Simulation summary

| Crystal | System | Method | Remark | Result |
|---|---|---|---|---|
| aqueous-phase scission of the aluminum–nitrogen bond in AlCl2(H2O)-NH2 (a molecular model for AlN) by H3PO4 | 3 added explicit waters, c(etchant) = 1 mol/L, via initial addition of the new group to the metal | ωB97M-V/SMD//B3LYP-D4 | this method missed its lab check; includes the metal's uptake of water; the metal may hold too few waters | electronic energy ΔE of the prereaction complex referenced to the free reactants -101.8 kJ/mol; electronic energy of the Al–O bond-forming first transition state with respect to the separated reactants -58.0 kJ/mol; ΔE_el(INT1, bond intact, new non-aqua ligand on the metal) vs. separated reactants -77.7 kJ/mol; electronic energy of the second transition state (3 hydrogen transfers) with respect to the isolated reactants -71.0 kJ/mol; electronic energy, with respect to the isolated reactants, of the second intermediate with the bond unbroken and a new group other than H2O bound to the metal centre -120.6 kJ/mol; E_el(TS3, Al–N breaking and H transfer) − E_el(separated reactants) -51.2 kJ/mol |
| the aqueous oxidation of the Si-Si bond of SiH(SiH3)2-SiH3 (a cluster model of silicon) by HO2⁻ | 4 further explicit waters, etchant at 1 mol/L, multistep oxidation | ωB97M-V/SMD//B3LYP-D4 | this method missed its lab check | electronic energy ΔE of the prereaction complex referenced to the free reactants -30.0 kJ/mol; electronic energy of the Si–O bond-forming first transition state with respect to the separated reactants -24.2 kJ/mol; intermediate (bond intact) ΔE_el vs. infinitely separated reactants -41.9 kJ/mol; SCF energy of TS2 relative to the separated reactants, Si-O bond making, Si-Si and O-O bond rupture with H transfer -2.4 kJ/mol; E_el(product complex) − E_el(separated reactants) -536.3 kJ/mol |
| aqueous oxidation of the Si-H bond of Si(OSiH3)(SiH3)2-H (a cluster model of silicon's native oxide) by H2SO5 | 1 mol dm⁻³ preassociated etchant, 3 further water molecules treated explicitly, oxidation in one elementary step | ωB97M-V/SMD//B3LYP-D4 | this method missed its lab check | electronic energy ΔE of the prereaction complex referenced to the free reactants -26.6 kJ/mol; electronic energy of the transition state relative to the separated reactants (Si-O forms, H-O forms, Si-H breaks, O-O breaks and H transfer) 88.5 kJ/mol; E_el(product complex) − E_el(separated reactants) -489.1 kJ/mol |
| aqueous-phase scission of the yttrium–oxygen bond in Y(OH)2(H2O)-OY(OH)2(H2O) (a molecular model for Y2O3) by H3PO4 | 3 added explicit waters, c(etchant) = 1 mol/L, via initial addition of the new group to the metal | ωB97M-V/SMD//B3LYP-D4 | this method missed its lab check; includes the metal's uptake of water; the metal may hold too few waters; forms with a further bridge, which can be much lower, were left out | electronic energy ΔE of the prereaction complex referenced to the free reactants -250.7 kJ/mol; ΔE_el(INT1, bond intact, new non-aqua ligand on the metal) vs. separated reactants -273.5 kJ/mol; ΔE_TS2 vs. isolated reactants, Y-O formation + H transfer -228.7 kJ/mol; electronic energy of the third saddle point (Y-O breaking) relative to the separated-reactant limit -233.7 kJ/mol |
| aqueous cleavage of the Ge-O bond of Ge(GeH3)(OH)2-OGeH3 (a cluster model of germanium's native oxide) by acid hydrolysis with H3O⁺ | explicit solvation by 3 further H2O, 1 mol dm⁻³ etchant, by an associative mechanism | ωB97M-V/SMD//B3LYP-D4 | this method missed its lab check; probably too high, as the hydronium must stay beside the bond | electronic energy ΔE of the prereaction complex referenced to the free reactants -54.5 kJ/mol; TS1 electronic energy relative to infinitely separated reactants (Ge-O bond forming, H transferring) -26.9 kJ/mol; electronic energy ΔE of the addition intermediate referenced to the free reactants -42.2 kJ/mol; electronic energy of TS2 (Ge-O bond cleavage and H transfer) relative to the separated reactants -25.3 kJ/mol; E_el(product complex) − E_el(separated reactants) -42.3 kJ/mol |
| the aqueous cleavage of the Si-O bond of Si(OSiH3)(OH)2-OSiH3 (a cluster model of SiO2) by OH⁻ | 4 further explicit waters, etchant at 1 mol/L, associative path | ωB97M-V/SMD//B3LYP-D4 | this method missed its lab check | electronic energy ΔE of the prereaction complex referenced to the free reactants -96.1 kJ/mol; TS1 electronic energy relative to infinitely separated reactants (Si-O bond forming, H transferring) -40.6 kJ/mol; electronic energy ΔE of the addition intermediate referenced to the free reactants -87.4 kJ/mol; TS2 electronic energy (Si-O bond breaks, vs. free reactants) -60.5 kJ/mol; E_el(product complex) − E_el(separated reactants) -89.4 kJ/mol |
| attack by the O atom of aqueous NH2OH on TiO2 (modeled by the Ti(OH)3-OTi(OH)3 cluster) with rupture of the Ti–O bond | 3 added explicit waters, c(etchant) = 1 mol/L, via initial addition of the new group to the metal | ωB97M-V/SMD//B3LYP-D4 | this method missed its lab check; includes the metal's uptake of water; the metal may hold too few waters; forms with a further bridge, which can be much lower, were left out | electronic energy ΔE of the prereaction complex referenced to the free reactants -76.8 kJ/mol; TS1 electronic energy relative to infinitely separated reactants (Ti-O bond forming, H transferring) -72.4 kJ/mol; ΔE_el of the intermediate vs. separated reactants (scissile bond intact, new non-aqua ligand on the metal) -99.2 kJ/mol; TS2 electronic energy (Ti-O bond breaks, vs. free reactants) -62.4 kJ/mol; E_el(product complex) − E_el(separated reactants) -75.6 kJ/mol |
| aqueous etch step in which water breaks the Ge-O bond of Ge(OH)3-OSiH3 (cluster model for SiGe oxide) | 1 additional explicit water molecule(s), neat water, associative pathway | ωB97M-V/SMD//B3LYP-D4 | this method missed its lab check | electronic energy ΔE of the prereaction complex referenced to the free reactants -36.5 kJ/mol; electronic energy of the Ge–O bond-forming first transition state with respect to the separated reactants -18.4 kJ/mol; electronic energy ΔE of the addition intermediate referenced to the free reactants -27.3 kJ/mol; electronic energy of transition state 2, where the germanium–oxygen bond breaks and 2 hydrogen transfers occur, relative to infinitely separated reactants 23.5 kJ/mol; E_el(product complex) − E_el(separated reactants) -23.6 kJ/mol |
| aqueous Si(OSiH3)F2-OSiH3 + HF2⁻ reaction (Si–O cleavage, SiO2 cluster model) | no additional explicit H2O molecules, 1 mol/L etchant, associative route | ωB97M-V/SMD//B3LYP-D4 | this method missed its lab check; with so few waters the separated reactants lie too high, so the etchant seems too reactive | electronic energy ΔE of the prereaction complex referenced to the free reactants -43.4 kJ/mol; electronic energy of the Si–F bond-forming first transition state with respect to the separated reactants -45.5 kJ/mol; electronic energy ΔE of the first intermediate (an adduct) with the separated reactants as zero -68.1 kJ/mol; ΔE_TS2 vs. isolated reactants, Si-F formation + H transfer 3.1 kJ/mol; relative electronic energy of the second intermediate (adduct, separated reactants set to zero) -74.0 kJ/mol; E_el(INT3, adduct) − E_el(separated reactants) -75.2 kJ/mol |
| aqueous cleavage of the Si-O bond of SiF-O at a corner of the prism Si6O9, on the edge between its two triangles, whose other corners bear H (a cluster model of SiO2) by H3PO4 | explicit solvation by 3 further H2O, 1 mol dm⁻³ etchant, by an associative mechanism | ωB97M-V/SMD//B3LYP-D4 | this method missed its lab check | electronic energy ΔE of the prereaction complex referenced to the free reactants -34.0 kJ/mol; electronic energy of the Si–O bond-forming first transition state with respect to the separated reactants -23.9 kJ/mol; electronic energy ΔE of the first intermediate (an adduct) with the separated reactants as zero -31.1 kJ/mol; ΔE_TS2 vs. isolated reactants, Si-O formation + H transfer -10.7 kJ/mol; relative electronic energy of the second intermediate (adduct, separated reactants set to zero) -33.3 kJ/mol; electronic energy change from the separated reactants to transition state 3 (hydrogen transfer) -9.2 kJ/mol |
| Cd(OH)(H2O)2-SH + Br2 reaction in water (Cd–S bond oxidation, cluster model of CdS) | 1 M etchant, +3 explicit H2O, multi-step oxidation | ωB97M-V/SMD//B3LYP-D4 | this method missed its lab check; includes the metal's uptake of water; the metal may hold too few waters | electronic energy ΔE of the prereaction complex referenced to the free reactants -75.4 kJ/mol; electronic energy of the first intermediate relative to the separated reactants (with the bond whole and no new group other than water on the metal) -111.2 kJ/mol; electronic energy of transition state 2 with respect to the isolated reactants, Br-Br cleavage and 2 H transfers -105.8 kJ/mol; electronic energy of the second intermediate relative to the separated reactants (with the bond whole and no new group other than water on the metal after the oxidant has split) -248.6 kJ/mol; relative electronic energy of TS3 (Cd–Br bond forming, separated reactants = 0) -239.1 kJ/mol; electronic energy of the third intermediate relative to the separated reactants (with the bond whole and a new group other than water on the metal after the oxidant has split) -272.4 kJ/mol |
| aqueous HfF3-OHf(OH)3 + HF2⁻ reaction (Hf–O cleavage, HfO2 cluster model) | 3 added explicit waters, c(etchant) = 1 mol/L, via initial addition of the new group to the metal | ωB97M-V/SMD//B3LYP-D4 | this method missed its lab check; includes the metal's uptake of water; the metal may hold too few waters; forms with a further bridge, which can be much lower, were left out | electronic energy ΔE of the prereaction complex referenced to the free reactants -184.5 kJ/mol; TS1 electronic energy relative to infinitely separated reactants (Hf-F bond forming, H transferring) -170.0 kJ/mol; ΔE_el(INT1, bond intact, new non-aqua ligand on the metal) vs. separated reactants -267.1 kJ/mol; ΔE_TS2 vs. isolated reactants, Hf-F formation + H transfer -225.2 kJ/mol; electronic energy, with respect to the isolated reactants, of the second intermediate with the bond unbroken and a new group other than H2O bound to the metal centre -296.7 kJ/mol; electronic energy of the third saddle point (Hf-O breaking) relative to the separated-reactant limit -245.3 kJ/mol |
| the aqueous cleavage of the Si-O bond of Si(OSiH3)3-OSiH3 (a cluster model of SiO2) by H2PO4⁻ | 3 further explicit waters, etchant at 1 mol/L, associative path | ωB97M-V/SMD//B3LYP-D4 | this method missed its lab check | electronic energy ΔE of the prereaction complex referenced to the free reactants -38.9 kJ/mol; electronic energy of the Si–O bond-forming first transition state with respect to the separated reactants -26.5 kJ/mol; electronic energy ΔE of the addition intermediate referenced to the free reactants -47.0 kJ/mol; electronic energy of TS2 (Si-O bond cleavage and H transfer) relative to the separated reactants -12.5 kJ/mol; E_el(product complex) − E_el(separated reactants) -48.8 kJ/mol |
| the aqueous cleavage of the Si-O bond of Si(NHSiH3)(OSiH3)(OH)-OSiH3 (a cluster model of silicon oxynitride) by HF | 3 further explicit waters, etchant at 1 mol/L, associative path | ωB97M-V/SMD//B3LYP-D4 | this method missed its lab check | electronic energy ΔE of the prereaction complex referenced to the free reactants -33.0 kJ/mol |
| aqueous-phase Ge–Ge cleavage reaction of GeH2(GeH3)-GeH3 (a cluster model for Ge) with HF | no further explicit waters, etchant at 1 mol/L, direct path with no adduct | ωB97M-V/SMD//B3LYP-D4 | this method missed its lab check | electronic energy ΔE of the prereaction complex referenced to the free reactants -8.5 kJ/mol; electronic energy of the transition state relative to the separated reactants (Ge-F forms, Ge-Ge breaks and H transfer) 169.8 kJ/mol; E_el(product complex) − E_el(separated reactants) -25.9 kJ/mol |
| aqueous cleavage of the Ge-Ge bond of GeH-Ge at a corner of a ten-atom germanium cage capped with H, as on a (111) face (a cluster model of germanium), by OH⁻ | 3 additional explicit water molecules, 1 M etchant, direct pathway without adduct formation | ωB97M-V/SMD//B3LYP-D4 | this method missed its lab check | electronic energy ΔE of the prereaction complex referenced to the free reactants -30.6 kJ/mol; intermediate's electronic energy (after bond scission and attachment of a new group to the center) referenced to the reactants at infinite separation 15.9 kJ/mol; relative electronic energy of TS2 (H transfer, separated reactants as zero) 72.0 kJ/mol; E_el(product complex) − E_el(separated reactants) -0.5 kJ/mol |